adsorbed CH3CH2CHC on Ru(0001)
functional: optB88-vdW//rev-vdW-DF2
remark: the same calculation in rev-vdW-DF2 missed its lab check
formation energy relative to CH4(g) and H2(g): 2.29 eV

layered hexagonal (held flat) ZnO with Mg on 66.7% of the cation sites, clamped to the wurtzite phase's (0001) plane at 0% biaxial strain, one quasi-random Mg32Zn16O48 cell
functional: r²SCAN+rVV10
mean Bader charge on Mg atoms: 1.73 e
mean Bader charge on Zn atoms: 1.29 e
mean Bader charge on O atoms: -1.58 e

wz-GaN with a cation-site Sc concentration of 16.7%, (0001) film, -2% biaxial strain, one Ga40Sc8N48 SQS
functional: r²SCAN+rVV10
remark: not checked against measurements
static relative permittivity ε_r normal to c at constant strain: 9.73
static relative permittivity ε_r along c at constant strain: 11.12

polar orthorhombic (Pca21) Hf0.5Zr0.5O2 with Ca on 3.12% of the cation sites and compensating vacancies on 1.56% of the O sites, (111) film at -1% biaxial strain, one quasi-random Zr16Hf15CaO63 cell, uniform polarization reversal with oxygen crossing the cation planes, through Pbcm
functional: r²SCAN+rVV10
volume per cation at the transition state: 32.72 Å3
theoretical electronic band gap (at the transition state): 3.69 eV

amorphous In-Ga-Zn oxide (In:Ga:Zn = 3:1:2), O atom (bonded to 3 In and 1 Zn at 1.93 to 2.25 Å), defect-free, quenched sample 3
functional: r²SCAN with semicore states
remark: such values missed their lab check; a learned potential made the glass
nuclear quadrupole coupling constant C_Q of ¹⁷O: 2.90 MHz

GeS2 glass, reaction Ge-S + HF → Ge-F + H-S of one molecule with one Ge-S bond, at the saddle point for breaking a typical 2.26 Å bond between the Ge under attack (4 S neighbors) and the leaving S (2 Ge neighbors, bond angle 82°)
functional: r²SCAN+rVV10
remark: a learned potential made the glass
Bader charge on the attacked Ge atom: 1.51 e
QTAIM charge of the leaving S atom: -0.56 e
Bader charge on the F atom of the molecule: -0.75 e
QTAIM charge of the transferred H atom: 0.37 e

diffusion of the interstitial H along the Σ5 (310)[001] symmetric tilt grain boundary in diamond-cubic Si, net charge 0 e
functional: DFT-r2SCAN
remark: not checked against measurements
diffusion barrier along [001]: 0.63 eV
diffusion barrier along [1-30]: 0.56 eV
lowest activation energy for migration along the boundary minus that in the bulk: 0.17 eV
migration barrier in the easiest direction minus the bulk's, plus the segregation energy: -0.32 eV

wurtzite AlN in P63mc, interstitial Al, charge 0, spin 1/2, about Cs symmetry, nucleus: N with 5 Al at 1.94 to 2.12 Å, 3.82 Å from the atom with the most spin, mean of 2 alike
functional: DFT-HSE06
a_iso(¹⁴N): 17.3 MHz
b(¹⁴N) in A∥ = a + 2b: 0.94 MHz
¹⁴N nuclear quadrupole coupling constant: -0.35 MHz
η: 0.66
net spin within the atom's Voronoi cell: 0.028 electrons
N_s↑ − N_s↓ in the atom's PAW sphere: 0.005 electrons

a free-standing (101) film of 6 cation layers cut from rutile (P42/mnm) GeO2, bare
functional: one-shot HSE06 on r²SCAN+rVV10 orbitals and geometries
remark: not checked against measurements
surface energy (mean of both faces): 1.60 J/m²
total energy minus that of the bulk rutile (P42/mnm) phase: 386.0 meV per cation

amorphous In-Ga-Zn oxide (In:Ga:Zn = 1:2:1), O atom (neighbours Ga at 1.91 Å (which has 4 O), Zn at 1.97 Å (5 O), Zn at 2.05 Å (4 O), Zn at 2.10 Å (4 O)), defect-free, quenched sample 2, 1 eV broadening, energy scale calibrated to ZnO's measured peak
functional: LAK with a full core hole on r²SCAN geometries
remark: such values missed their lab check; a learned potential made the glass
X-ray absorption onset E_onset at the O K edge (0.25 Mb criterion): 532.50 eV
centroid energy of the O K-edge absorption spectrum between 528 and 548 eV: 538.54 eV
1st peak energy in O K-XANES (of 3 peaks): 534.8 eV
energy of the 2nd of 3 peaks in the O K-edge XANES: 537.7 eV
O K-edge absorption peak energy (3rd of 3 peaks): 545.1 eV

Cu substituting for Mo at the (112)[1-10] symmetric tilt grain boundary in C11b MoSi2, 2.44 solute atoms per nm²
functional: PBEsol + Landauer transport
remark: the same calculation in r2SCAN missed its lab check on pure metals' clean boundaries; the functionals differ widely on the added resistance; may not be converged; sensitive to the cell, as the crystal has few channels
segregation-induced change in GB specific resistance: 3.2 fΩ m²
Sharvin-corrected specific resistance: 16.9 fΩ m²
average probability of electron reflection: 71.0 %
conductance per area from the Landauer formula: 0.04192 ×10¹⁵ S/m²

SiH3(NMe2) adsorbed on bare Cu2O(111), coverage 0.81 per nm², intact
functional: HSE06-D3//r²SCAN+rVV10
remark: not checked against measurements; at best metastable, as a reacted form is lower in r2SCAN+rVV10
adsorption energy (negative if bound): -1.79 eV

Pt in place of one Nb atom 0.7 Å below the Si-terminated NbSi2(10-12) surface
functional: rev-vdW-DF2
remark: this method missed its lab check on pure metals
substitutional formation energy E_form (Pt supplied by solid platinum, Nb removed to solid niobium): 0.00 eV
solute segregation energy (zero at the corresponding site 4.1 Å deep, negative where this site is more stable): -1.49 eV

HfZrO4 in Pc, C on O's site next to interstitial H, an ordered alloy, in its lowest form at each charge
functional: DFT-HSE06
remark: not checked against measurements
lowest principal elastic dipole moment at charge -1 and E_F = E_v (positive sign: defect expands the lattice): 5.7 eV
intermediate principal value of the elastic dipole tensor (positive = expansive) for charge state -1, Fermi level at the VBM: 10.0 eV
P_1 in the -1 charge state for E_F = E_v (elastic dipole principal values ordered P_1 ≥ P_2 ≥ P_3, positive for dilatation of the crystal): 13.3 eV

aqueous Si-N scission with the HF/H3O⁺ pair as the etchant (Si(NH2)3-N(CH3)2 cluster for SiCN), with 3 extra waters treated explicitly, 1 mol L⁻¹ preassembled etchant, via an associative path other than the lowest path identified
functional: ωB97M-V/C-PCM//B3LYP-D4
remark: this method missed its lab check; ωB97M-V's Si-N barriers are far below those from measured etch rates
Δ‡G at 25 °C (greatest increase from the reactants or any preceding local minimum): 51.4 kJ mol⁻¹

gaseous ZnMe(dmae), name: (2-dimethylaminoethoxo)(methyl)zinc
functional: ωB97M-V//ωB97X-D3(BJ)
change in cation energy upon geometry optimization from the neutral structure (cation rearranges): -1.00 eV

SiC (carborundum) in No. 186, 1/3[-1100](0001) slip, 4H glide set, free electron density n_e = 10×10²⁰ /cm³
functional: DFT-r2SCAN
remark: not checked against measurements
γ_usf with in-plane atomic positions held fixed and relaxation along the plane normal: 3052 mJ/m²
normalized displacement at the GSFE curve maximum, with atoms relaxed only normal to the fault plane: 0.5
ideal shear strength (atoms relaxed only normal to the slip plane): 54.65 GPa
generalized stacking fault energy (GSFE) at the end of the slip path, relaxed only normal to the fault plane: -37.0 mJ/m²

wurtzite Al0.75Sc0.25N with Gd on 4.17% of the cation sites, stress-free, one quasi-random Al34Sc12Gd2N48 cell, single domain
functional: r²SCAN+rVV10
remark: this method missed its lab check
d33: 14.9 pm/V
d31: -5.7 pm/V
d15: -3.1 pm/V
effective piezoelectric coefficient d33,f of a clamped film along c: 8.95 pm/V

silylation channel of the gas-phase ZrF4 + Si2H6 reaction leading to Zr(SiH3)F3 + SiH3F
functional: PBE0-D3(BJ)//ωB97X-D3(BJ)
remark: not checked against measurements
enthalpy of the singlet transition state relative to the separated reactants at 298 K: 133.1 kJ mol⁻¹

the gas-phase reaction VOF3 → VOF2 + F
functional: a collision-limit estimate on CCSD(T)//PBE0-D3(BJ)
remark: not checked against measurements
common logarithm of an upper bound on the high-pressure-limit rate constant in s⁻¹ at 200 °C: -34.8
common logarithm of an upper bound on the high-pressure-limit rate constant in s⁻¹ at 300 °C: -25.6
common logarithm of an upper bound on the high-pressure-limit rate constant in s⁻¹ at 400 °C: -19.2

amorphous SiO2 surface with an OH density of 4.1 nm⁻², reaction O-H* + HfCl4 → O-HfCl3* + HCl at a full inhibitor layer of CF3COOH (bound by CF3COOH + OH* → C2O2F3* + H2O; 3.4 per nm²), less one molecule per cell,, in-plane cell area 1.45 nm²
functional: r²SCAN+rVV10
remark: not checked against measurements; one patch of a glass that a learned potential made; the slab has a lower form
transition-state level, with the zero of energy at the separated reactants: -0.36 eV
ΔE‡ (from the adsorbed state): 0.59 eV
change in transition-state energy on inhibition, inhibited minus uninhibited, most favourable site on each surface: 0.37 eV
reaction energy before product desorption, relative to the separated reactants: -0.48 eV
net reaction energy with reactants and products at infinite separation: -0.43 eV

dissociative electron attachment to gas-phase RuI(CO)2 yielding Ru(CO)2⁻ + I
functional: CCSD(T)//ωB97X-D3(BJ)
remark: not checked against measurements
thermodynamic threshold (T = 0 K): 1.36 eV

Cu substituted at the Ti position in non-crystalline TiSi, averaged over sites
functional: PBEsol on r²SCAN geometries
remark: not checked against measurements; a learned potential made the glass; some hops differ from the host atom's; sites were chosen for an easy hop of the host's atom
vacancy binding energy, E_b, with a neighbouring Ti vacancy (positive if attractive): -0.11 eV

2 QL α-In2Se3 film (octahedral sides out, tetrahedral sides in) sheared from AcBbA BcCaB to AcBbA CaAbC stacking order, +2% equibiaxial strain, bottom-up stacking notation, uppercase anions
functional: DFT (LDA)
remark: not checked against measurements
C11 (2D, monolayer): 63.7 N/m
C12 (2D, monolayer): 23.2 N/m

elementary step AlH(CH3)Br* + * → AlHBr* + CH3* on Al-terminated Al3Ti(110)
functional: optB88-vdW//rev-vdW-DF2
remark: this method puts whole depositions too far uphill
ΔE of reaction with adsorbates at infinite separation: 0.44 eV

AlAs in F-43m, slip by 1/2[1-10] on (111), in the shuffle set, under 2% tensile biaxial strain in the plane
functional: HSE06 on r²SCAN geometries
remark: not checked against measurements
γ_usf with in-plane atomic positions held fixed and relaxation along the plane normal: 1301 mJ/m²

rutile TiO2 with 1 Al for Ti and 1 Ta for Ti in 8 formula units, lowest arrangement found, (110) film at -2% biaxial strain, space group Cm, the ideal rutile cell's axes a ≤ b, single domain at 0 K and fixed strain
functional: DFT-PBEsol
remark: the same calculation in r2SCAN+rVV10 missed its lab check; for one orientation of the dopants; the cell is polar, so this may be a frozen ferroelectric's response; undoped rutile TiO2 comes out much too soft
isotropic average of the static dielectric tensor: 63.1
static ε_r perpendicular to the film surface: 92.5
static dielectric constant along a: 65.8
zero-frequency dielectric constant for E ∥ b: 65.8
c-axis static κ: 57.9

H_i near the a-Al2O3/a-In3GaZn2O8 interface, depth of 2.8 Å in amorphous In3GaZn2O8 from interface 1, 1 O neighbor(s) in charge state +1, 1 In and 1 Zn neighbor(s) in charge state -1
functional: DFT-HSE06
remark: one site in one model; a metastable level; the glass itself may hold the carrier; this method missed its lab check; includes rebonding
optical (vertical) transition level ε_opt(0→-1) with respect to the valence band maximum of amorphous In3GaZn2O8: 2.76 eV
energy gained by relaxing the defect in charge state -1 from the geometry of charge state 0: 1.50 eV
optical (vertical) transition level ε_opt(-1→0) with respect to the valence band maximum of amorphous In3GaZn2O8: 0.30 eV
energy gained by relaxing the defect in charge state 0 from the geometry of charge state -1: 0.96 eV
ΔQ (0/-1): 6.0 amu^½ Å

amorphous In-Ga-Zn-O (In:Ga:Zn = 1:3:6), O atom (bonded to 1 Ga and 3 Zn; 3.15 Å from the defect) at an O vacancy (charge 0; the missing O was bonded to 1 Ga and 3 Zn; nearest metals Zn at 1.5 Å, Ga at 1.5 Å, Zn at 2.0 Å, Zn at 2.3 Å and Zn at 3.4 Å)
functional: DFT-r2SCAN
remark: not checked against measurements; a learned potential made the glass; with the core hole its sign may differ
initial-state O 1s core-level binding energy shift relative to the O average in the defect-free film: 0.32 eV
initial-state O 1s core-level shift (CLS) from the same atom's binding energy in the pristine structure: 0.18 eV

CHCHCHCHCHC* → CCHCHCHCHC* + H* on Rh(111)
functional: rev-vdW-DF2
d(C–H) at the transition state for the bond being cleaved: 1.59 angstrom
TS imaginary mode frequency with a frozen slab (absolute value): 787 cm^-1
net Bader charge of the adsorbate at the transition state: -0.60 e
zero-point energy contribution to the forward activation barrier: -0.12 eV

Ge + Mo system (two neutral atoms in free space), CM-frame energies, classical scattering off the repulsive wall of the lowest electronic state found
functional: scalar-relativistic LDA
remark: not checked against measurements
elastic momentum-transfer cross section Q_m at 100 eV: 4.31 Å²
elastic momentum-transfer cross section Q_m at 300 eV: 2.69 Å²
elastic momentum-transfer cross section Q_m at 1000 eV: 1.46 Å²
elastic momentum-transfer cross section Q_m at 3000 eV: 0.788 Å²

Sc3OsC4 in No. 12, r²SCAN geometry, b < c < a setting
functional: PBEsol + Boltzmann transport with a constant mean free path
remark: not checked against measurements
orbital magnetoresistance with the field perpendicular to the current (three-axis average, field × mean free path = 100 T nm): 2.3 %
orbital magnetoresistance with the field perpendicular to the current (three-axis average, field × mean free path = 1000 T nm): 63 %
orbital LMR at B × MFP = 100 T nm (mean of three axes): 1.3 %
orbital LMR at B × MFP = 1000 T nm (mean of three axes): 21 %